1. MgCd2ZnTe4 [P3m1, No. 156]: DFT-LDA hole mass (harmonic mean over directions) 0.224 m_e
2. Mg2Pb3Se5 [I4/mmm, No. 139]: GGA-PBE hole mass (harmonic mean over directions) 0.220 m_e
3. PbHgS2 [R3m, No. 160]: DFT-LDA hole mass (harmonic mean over directions) 0.856 m_e
4. CaFCl [P6_3/mmc, No. 194], +1.5% uniaxial strain along [1-100], other dimensions held: GGA-PBE hole mass (harmonic mean over directions) 1.429 m_e, energy relative to the unstrained cell 1.145 meV/atom, uniaxial stress, positive in tension 1.308 GPa
5. ScInAl2N4 [I-4]: GGA-PBEsol (remark: doubtful) hole mass (harmonic mean over directions) 1.562 m_e
6. Hf3GeO8 [P-43m, No. 215]: vdW-DF (remark: doubtful) hole mass (harmonic mean over directions) 3.089 m_e
7. CsCdClI2 [Pmmm], +1% biaxial strain in the (010) plane, other dimensions held: DFT-LDA hole mass (harmonic mean over directions) 0.628 m_e
8. Ge5Si9 [R3m, No. 160], -1.5% uniaxial strain along [0001]: DFT-LDA hole mass (harmonic mean over directions) 0.174 m_e, energy relative to the unstrained cell 2.495 meV/atom, uniaxial stress, positive in tension -2.588 GPa
9. HfZr2SnO8 [P-4m2, No. 115]: GGA-PBE hole mass (harmonic mean over directions) 1.397 m_e
10. Cd4HfSnO8 [P2/m], at 7.5 GPa: TPSS (remark: doubtful) hole mass (harmonic mean over directions) 2.019 m_e
11. Ga2AlN3 [I-4m2, No. 119]: r2SCAN meta-GGA hole mass (harmonic mean over directions) 0.516 m_e, shear modulus (Hill average) 118.3 GPa, Young's modulus (Hill average) 296.8 GPa, elastic constant C11 397.3 GPa, elastic constant C12 52.69 GPa
12. TlGaS2 [P-6m2]: r²SCAN+rVV10 hole mass (harmonic mean over directions) 0.214 m_e
13. ZrSi3O8 [P-4m2, No. 115], +3% biaxial strain in the (001) plane: r2SCAN meta-GGA (remark: doubtful) hole mass (harmonic mean over directions) 1.947 m_e
14. In3GaSe3S, two-dimensional structure: GGA-PBEsol (remark: doubtful) hole mass (harmonic mean over directions) 7.500 m_e
15. Ga2AlP3 [P3m1, No. 156]: GGA-PBE hole mass (harmonic mean over directions) 0.249 m_e
16. ScInSiGeO7 [P1, No. 1], -1.2% biaxial strain in the (001) plane: r²SCAN+D3(BJ)-ATM hole mass (harmonic mean over directions) 2.026 m_e
17. Y2ZrN2S2 [P-6m2, No. 187]: revPBE hole mass (harmonic mean over directions) 0.270 m_e
18. ScPb2SbO6 [P4/mmm], +1.2% biaxial strain in the (100) plane: r2SCAN meta-GGA hole mass (harmonic mean over directions) 0.647 m_e, energy relative to the unstrained cell 3.528 meV/atom, mean in-plane stress, positive in tension 3.455 GPa
19. K2Bi4S7 [C2/c]: GGA-PBEsol (remark: doubtful) hole mass (harmonic mean over directions) 1.753 m_e
20. InAlZnO4 [R3m, No. 160], +2% biaxial strain in the (0001) plane: GGA-PBE hole mass (harmonic mean over directions) 2.041 m_e, energy relative to the unstrained cell 7.114 meV/atom, mean in-plane stress, positive in tension 4.815 GPa
21. rock salt strontium oxide [Fm-3m, No. 225]: DFT-LDA (remark: doubtful) hole mass (harmonic mean over directions) 0.814 m_e
22. KBiHf2O6 [Amm2, No. 38]: r2SCAN meta-GGA hole mass (harmonic mean over directions) 1.753 m_e
23. NaLaHf2O6 [P4/mmm, No. 123]: GGA-PBEsol (remark: doubtful) hole mass (harmonic mean over directions) 1.591 m_e
24. platinum diselenide, two-dimensional structure: GGA-PBE (remark: doubtful) hole mass (harmonic mean over directions) 8.098 m_e
25. SnSi5C6 [P3m1], -3% biaxial strain in the (0001) plane: GFN1-xTB (tight binding) hole mass (harmonic mean over directions) 1.273 m_e
26. CdZn2S2Se [P3m1, No. 156], +2.4% biaxial strain in the (0001) plane: mBJ hole mass (harmonic mean over directions) 0.558 m_e
27. Ca2WTeO8 [I-4], -2% biaxial strain in the (100) plane: GGA-PBEsol (remark: doubtful) hole mass (harmonic mean over directions) 5.222 m_e
28. HfSn3O8 [C222, No. 21], on the lattice of HfTi3O8: GGA-PBEsol hole mass (harmonic mean over directions) 2.062 m_e
29. W2MoS6, two-dimensional structure: r2SCAN meta-GGA hole mass (harmonic mean over directions) 0.456 m_e
30. Cd7SeSTe5 [Cm, No. 8], on the lattice of Hg7SeSTe5: SCAN hole mass (harmonic mean over directions) 0.184 m_e
31. ScInGa2O6 [P-3m1]: DFT-LDA hole mass (harmonic mean over directions) 2.225 m_e, shear modulus (Hill average) 84.25 GPa, Young's modulus (Hill average) 222.3 GPa, elastic constant C11 309.6 GPa, elastic constant C12 166.2 GPa
32. In3GaO6 [R3, No. 146], +1.5% biaxial strain in the (0001) plane: GGA-PBEsol (remark: doubtful) hole mass (harmonic mean over directions) 2.648 m_e